r²SCAN molecular dynamics run on initially clean Ge(100)-p(2×2) (asymmetric dimers) with 3.1 HCl/nm² added, recoil ejection of Cl from the surface, outermost Cl coordinated to 1 Ge of the surface, one run after a 4.051 eV kick straight out along the normal, lateral cell area 1.28 nm², 0 K finished: magnetic moment within the Cl's atomic spheres (at 13.11 fs) = 0.00 μB, magnetic moment within the Cl's atomic spheres (at 26.3 fs) = 0.00 μB, magnetic moment within the Cl's atomic spheres (at 41.7 fs) = 0.00 μB, magnetic moment within the Cl's atomic spheres (at 61.5 fs) = 0.38 μB, magnetic moment within the Cl's atomic spheres (at 87.9 fs) = 0.45 μB